The C_Si-Cu_i associate in α-quartz silica in P3_221, trigonal (charge +2, C1 symmetry, local vibrational mode: the 2nd highest of 2) was studied in r²SCAN, where its fractional contribution of the defect's carbon atom to the kinetic energy of the mode equals 0.66, its fraction of the mode's kinetic energy on one O atom 1.30 Å from the defect C atom equals 0.12, its fraction of the mode's kinetic energy on one O atom 1.28 Å from the defect C atom equals 0.12, its fraction of the mode's kinetic energy on one O atom 1.27 Å from the defect C atom equals 0.03 and its vibration angle of the defect's C atom with respect to the c-axis equals 64 °.
Within r2SCAN ΔSCF on r2SCAN+rVV10 geometries, an O atom (bonded to C, and to Si of the surface) of intact adsorbed acetic acid on bare Si(100), with buckled dimers (p(2×2)) (coverage 0.85 per nm²) (remark: not checked against measurements) is found to have an O 1s core-level shift with respect to C-bound O in gaseous AcOH of -2.06 eV, an initial-state term of ΔEB(O 1s) relative to O attached to C in AcOH gas of 0.90 eV and a final-state component ΔE_final of the O 1s shift from O bonded to C in AcOH gas of -2.96 eV.
Within rev-vdW-DF2, the reaction HCN* → CN* + H* on Sc/Si-terminated ScSi(010) (axes c < a < b) (remark: the program warned about an electronic state) is found to have a C-H separation at the saddle point for the dissociating bond of 1.42 Å, an absolute value of the transition-state imaginary frequency, frozen slab of 662 1/cm, a Bader charge on the adsorbate in the transition state (net) of -1.24 e and a ZPE correction to Ea,fwd of -0.16 eV.
Within dielectric-dependent range-separated hybrid r2SCAN, free-standing hexagonal BN monolayer with one N atom replaced by Y (remark: such values missed their lab check) is found to have a (+/2+) thermodynamic transition level above the valence band edge of 0.72 eV and a (+2/+1) transition level referenced to vacuum of -7.12 eV.
silver cluster (n = 2) on a bare alpha-phase Al2O3(0001) substrate (unreacted with the surface) was studied in HSE06+D3(BJ)//r2SCAN+rVV10 (remark: the same calculation in r2SCAN+rVV10 missed its lab check; the flat form isn't level), where its energy of the heaped or upright form less the flat-lying form equals 0.86 eV.
A Zn atom (bonded to 3 O; to 4 O without the defect; 2.31 Å from the defect) at an O vacancy holding one H (charge -1; as H on metal; the missing O was bonded to 1 In and 3 Zn; nearest metals Zn at 1.7 Å, In at 2.0 Å, Zn at 2.3 Å, Zn at 3.1 Å and Zn at 3.2 Å) in low-density amorphous InGaZnO4 (4.75 g/cm³) was studied in r²SCAN (remark: not checked against measurements; a learned potential made the glass; it may ionize in a larger cell; metals trap two of the electrons, and in HSE06 such forms are almost never as stable as charge +1; without the cell's charged background, about 0.2 eV higher per unit of positive charge; with the core hole its sign may differ), where its Zn 1s binding energy shift in the initial-state approximation, relative to the Zn mean in the pristine film equals 1.09 eV and its initial-state Zn 1s core-level shift (CLS) from the same atom's binding energy in the pristine structure equals 0.88 eV.
Within r²SCAN, a-In-Ga-Zn-O (In:Ga:Zn = 2:2:1) containing an Cl_i defect (charge -1, as a chloride ion, with Cl bonded to In at 2.59 Å, In at 2.74 Å) (remark: a learned potential made the glass) is found to have a highest harmonic frequency from a partial Hessian of the defect atoms only of 221 1/cm and a Bader charge q_Bader of that Cl of -0.69 e.
Within DD-RSH-CAM, La on Sn's site in rutile SnO2 in P42/mnm (remark: a lower state may be missing; this method missed its lab check on levels) is found to have a zero-phonon line for electron capture in charge state 0 of 2.34 eV, a relaxation energy E_rel (electron capture, initial charge 0) of 1.43 eV, a mean phonon energy Eph for capture of an electron by the 0 charge state of 47 meV, a lower bound on the electron–phonon coupling strength (Huang–Rhys S) for electron capture at defect charge 0 of 30.3, a classical energy barrier to non-radiative electron capture by the defect in charge state 0 of 0.14 eV and an emission peak energy for radiative electron capture in charge state 0 of 0.90 eV.
Within r²SCAN, the (321) twin boundary in C11b MoSi2 (remark: not checked against measurements) is found to have a work of separation (W_sep) of 3.18 J m-2.
adsorbed AlH2 on Al-terminated θ-CuAl2(001) was studied in rev-vdW-DF2 (remark: this method missed its lab check), where its ΔE_form with Al(s) and H2(g) as reference states equals -0.33 eV.
the gas-phase reaction ZnCpCl → ZnCl + Cp was studied in PBE0-D3(BJ) (remark: not checked against measurements), where its bond dissociation enthalpy at 298 K equals 273.1 kJ mol⁻¹ and its reaction entropy at 298 K and 1 bar equals 184 J/(mol K).
Within a collision-limit estimate on r2SCAN-D4//PBE0-D3(BJ), the gas-phase reaction Pb(OtBu)2 → Pb(OtBu) + OtBu (remark: not checked against measurements) is found to have a log₁₀ of the upper-bound high-pressure-limit rate coefficient in s⁻¹ at 200 °C of -9.3, a log₁₀ of the upper-bound high-pressure-limit rate coefficient in s⁻¹ at 300 °C of -4.2 and a log₁₀ of the upper-bound high-pressure-limit rate coefficient in s⁻¹ at 400 °C of -0.6.
Within a collision-limit estimate on r2SCAN-D4//PBE0-D3(BJ), the gas-phase reaction HfCl3(OSiMe3) → HfCl3 + OSiMe3 (remark: not checked against measurements) is found to have a log₁₀ of the upper-bound high-pressure-limit rate coefficient in s⁻¹ at 200 °C of -43.6, a log₁₀ of the upper-bound high-pressure-limit rate coefficient in s⁻¹ at 300 °C of -32.6 and a log₁₀ of the upper-bound high-pressure-limit rate coefficient in s⁻¹ at 400 °C of -24.9.
Within r2SCAN ΔSCF on r2SCAN+rVV10 geometries, an S atom (in CH3O3S; bonded to 3 O and C) of reacted MeSO3H (split into CH3O3S (on Ru) and H (on O)) on Ru(0001) with a quarter monolayer of atomic oxygen adsorbed at hcp hollows in a (2×2) arrangement (coverage 0.99 per nm²) (remark: not checked against measurements; other products may be lower) is found to have a core-level S 2p3/2 binding-energy shift (relative to S bonded to 3 O and C in gaseous MeSO3H, after adding the adsorbate-free surface's work function) of -1.15 eV, an initial-state part of the S 2p3/2 shift (relative to S bonded to 3 O and C in gaseous MeSO3H, after adding the adsorbate-free surface's work function) of 1.41 eV and a final-state (screening) part of the S 2p3/2 shift (relative to S bonded to 3 O and C in gaseous MeSO3H, after adding the adsorbate-free surface's work function) of -2.56 eV.
Ta in place of one Ir atom in the top plane of the Ir(111) surface was studied in rev-vdW-DF2, where its height of the tantalum atom over the uppermost atoms of the pristine surface equals 0.07 Å, its Ta displacement from the ideal lattice site equals 0.07 Å, its d_min(Ta–Ir) equals 2.71 Å, its AIM atomic charge q_Ta equals 1.47 e and its greatest distance moved by a host atom equals 0.04 Å.
Within ωB97X-D3(BJ), gaseous Al(SH) (name: (sulfanyl)aluminium) is found to have an Al–S separation of 2.235 Å.
Within ωB97X-D3(BJ), the transition state of the gas-phase ligand exchange Ru(EtCp)2 + AlH3 → RuH(EtCp) + AlH2(EtCp) (singlet path, step 1 of 2) is found to have a ruthenium–carbon distance for the bond that the reaction cleaves of 2.15 Å, a Mayer bond order of the Ru–C bond broken in the reaction of 1.69, an aluminum–hydrogen distance for the bond that the reaction cleaves of 1.61 Å, a Mayer bond order of the Al–H bond broken in the reaction of 0.75, a ruthenium–hydrogen distance for the bond that the reaction forms of 2.23 Å and a Mayer bond order of the Ru–H bond formed in the reaction of 0.19.
cubic Rh (rhodium) in Fm-3m, cubic was studied in PBEsol + non-self-consistent spin-orbit coupling on rescaled r2SCAN geometries (remark: not checked against measurements), where its area-normalized bulk ballistic conductance G_bal/A along [10-1] at 300 K equals 2.28 ×10¹⁵ S/m².
the gas-phase dissociation B(CH2tBu)Cl2 → B(CH2tBu)Cl + Cl was studied in r2SCAN-D4//ωB97X-D3(BJ) (remark: not checked against measurements), where its bond dissociation energy D_0 equals 4.99 eV.
A Mg_C center in cubic C (carbon) in Fd-3m, cubic (charge 0, spin 1, about C3v symmetry, nucleus: C with 4 C at 1.49 to 1.56 Å, 1.49 Å from the atom with the most spin, mean of 6 alike) was studied in DD-PBE0 on HSE06 geometries, where its ¹³C Fermi contact term a equals -6.63 MHz, its axial component b of the carbon-13 hyperfine tensor (A∥ = a + 2b) equals 1.20 MHz and its spin density integrated over the atom's Voronoi cell equals 0.009 electrons.
gaseous BCl(PH3)⁻ (doublet, rearranged, anion of: chloro(phosphine)boron) was studied in ωB97X-D3(BJ), where its B–Cl separation equals 1.874 Å and its B–P separation equals 1.931 Å.
Within r²SCAN, zinc blende GaN with Ca on 4.17% of the cation sites and Nb on 2.08% of the cation sites (stress-free, one quasi-random Ga45Ca2NbN48 cell) (remark: not checked against measurements) is found to have a cell length a of 4.538 Å.
Within LAK on r2SCAN geometries, an O atom (bonded to 2 In and 1 Ga at 1.84 to 2.16 Å) in amorphous indium gallium oxide with an atomic In:Ga ratio of 1:1 (defect-free, quenched sample 1) (remark: such values missed their lab check; a learned potential made the glass) is found to have an electric quadrupole coupling constant C_Q of the O-17 nucleus of 3.70 MHz.
An O atom (neighbours Ga at 1.88 Å (which has 4 O), Zn at 2.05 Å (4 O), Zn at 2.10 Å (5 O), Zn at 2.14 Å (5 O); 2.47 Å from the defect) at an O vacancy (charge +1; the missing O was bonded to 3 Ga; nearest metals Ga at 1.7 Å, Ga at 1.7 Å, Zn at 3.1 Å, Ga at 3.3 Å and Zn at 3.3 Å) in In-Ga-Zn oxide (amorphous, 1:3:2 metal atomic ratio) was studied in r²SCAN (remark: not checked against measurements; a learned potential made the glass; this form is never the stable one in HSE06), where its isotropic component of the ¹⁷O hyperfine tensor equals -48.1 MHz, its smallest-magnitude principal value of the ¹⁷O hyperfine tensor equals -37.7 MHz, its oxygen-17 principal hyperfine parameter A of intermediate magnitude equals -38.2 MHz and its ¹⁷O hyperfine principal value (largest in magnitude) equals -68.3 MHz.
the reaction NH2OH + W(O)2(OH)(OW(O)2(OH)) → W(O)2(OH)(ONH2) + W(O)2(OH)2 in aqueous solution (undissociated molecules at 1 mol/L in pure water, no explicit solvent) was studied in ωB97M-V/C-PCM//B3LYP-D4 (remark: checked against only a few measurements), where its change in Gibbs energy on reaction at 25 °C equals -31.9 kJ mol⁻¹.
the reaction Co(acac)3(g) + 9/2 SiH2I2(g) → CoSi2(s) + 5/2 SiI2(g) + 9/2 C2H2(g) + 6 CO(g) + 21/2 H2(g) + 4 I(g) (acac: acetylacetonate) was studied in ωB97M-V with measured sublimation enthalpies and rev-vdW-DF2's formation energy of the solid (remark: this method missed its lab check), where its ΔrH(298 K) equals 24.92 eV.
Within rev-vdW-DF2, GaEt3 adsorbed on bare Co(0001) (coverage 1.19 per nm², intact) (remark: at best metastable, as a reacted form is lower in r2SCAN+rVV10) is found to have a shortest Ga(adsorbate)-Co(surface) bond length of 2.54 Å.
C4H5O6⁻ in water (singlet, protonated at alcohol O ×2 and carboxyl O; ligand, in any protonation state: L-tartrate) was studied in B3LYP-D4/C-PCM with no outer waters, where its d(O–H) of the most positively charged hydrogen equals 0.977 Å and its zero-point energy equals 265.9 kJ mol⁻¹.
the first transition structure in the reaction where the OH⁻ anion cleaves the Si–N bond of SiF3–NH2 (a molecular model of silicon nitride) in water (3 further explicit waters, etchant at 1 mol/L, associative path; at this point: Si-O forms) was studied in ωB97M-V/SMD//B3LYP-D4, where its Si-N WBO (bond to leaving group) equals 0.93, its IAO charge on the central Si atom equals 2.05 e, its IAO atomic charge on the departing N atom equals -1.09 e and its forming-bond Si–O Wiberg index equals 0.05.
The reaction [C2H5S]* + HfCl4 → Cl* + [C2H5S]HfCl3 at a full inhibitor layer of ethanethiol (bound by EtSH → C2H5S* + ½ H2; 6.1 per nm²) on clean Cu(111) surface (1.48 nm² cell, gas at 10 Pa) was studied in transition-state theory on rev-vdW-DF2//r2SCAN+rVV10 (remark: not checked against measurements; a lower path may exist; from a constrained structure, not a true saddle; the separated products may be too high; the top may be a constrained point on the way into the layer; with estimated vibrations), where its log10 of the net rate per site in s⁻¹ at 150 °C, for this reaction in the absence of competing ones equals -13.3, its log10 of the net rate per site in s⁻¹ at 250 °C, for this reaction in the absence of competing ones equals -10.8 and its log10 of the net rate per site in s⁻¹ at 350 °C, for this reaction in the absence of competing ones equals -9.0.
Within ωB97M-V/SMD//B3LYP-D4, the aqueous cleavage of the Si-O bond of Si(CH3)2(OH)-OH (a cluster model of a low-k organosilicate) by HF2⁻ (3 further explicit waters, etchant at 1 mol/L, associative path) (remark: this method missed its lab check) is found to have an activation free energy at 25 °C (largest rise from the reactants or any earlier minimum) of 62.4 kJ mol⁻¹, a log10 of the Eyring rate constant per bond (s⁻¹) at 25 °C and 1 M etchant of 1.9 and a common logarithm of the per-bond second-order rate constant k2 in L mol⁻¹ s⁻¹ (Eyring theory, 25 °C, infinite dilution) of 1.9.
N(CH3)2* → CH3NCH2* + H* on Mo(321) was studied in rev-vdW-DF2 (remark: not checked against measurements), where its reaction energy with each species adsorbed separately equals -0.34 eV.